Computed values

Crystal & Case & Functional & Remark & Result \\
\hline
wurtzite ZnO doped with 66.7% Mg on the cation sites & uniform switching path through layered-hexagonal, (0001) film, ε_biax = +1%, one quasirandom Mg32Zn16O48 cell & HSE06 on r2SCAN+rVV10 geometries & not checked against measurements & ferroelectric switching barrier 113.2 meV per formula unit \\
am-InGaZnO4 & O atom (bonded to 2 In and 1 Ga; to 3 In and 1 Ga without the defect; 2.23 Å from the defect) at an O vacancy (charge +2; the missing O was bonded to 2 In and 1 Zn; nearest metals Zn at 2.0 Å, In at 2.1 Å, In at 2.3 Å, Zn at 2.7 Å and Zn at 3.1 Å) & HSE06 on r2SCAN geometries & such values missed their lab check; a learned potential made the glass & ¹⁷O QCC (C_Q) 4.26 MHz \\